Calculated properties

In the lab, Ru (hcp, P63/mmc) shows a work function of 4.71 eV (298 K). According to DFT-PBEsol, the (11-20) face of hcp ruthenium in P6_3/mmc (4.1 Å thin film) has an electron work function of 4.21 eV.

According to vdW-DF-C09, a two-dimensional crystal of ScNbS2Se2 in C2/m (thickness of 2 layers) has an electron work function of 5.84 eV.

At the DFT-PBE level, the (100) face of YAg2 in I4/mmm (7.3 Å thin film) shows an electron work function of 3.39 eV.

At the DFT-r2SCAN level, a thin film exposing the (100) face of IrRh5 (parent-cubic {111} orientation, thickness of about 13 Å, with replacement of the outermost rhodium by platinum) shows an electron work function of 5.53 eV.

According to DFT-PBE, the (110) surface of TiCoNiAl in P4mm (4.2 Å film) has an electron work function of 4.44 eV.

At the DFT-PBEsol level, a P atom occupying a S lattice site (P_S) in a sheet of Al4Te2SeS (1 in every 4 substituted) (remark: doubtful) shows an electron work function of 4.97 eV.

According to DFT-PBEsol, the (100) face of CaCoNiAs2 in I-4m2 (8.0 Å thin film) has an electron work function of 4.29 eV.

At the DFT-PBEsol level, the (110) face of gamma-titanium aluminide in P4/mmm (7.9 Å thin film) shows an electron work function of 4.13 eV.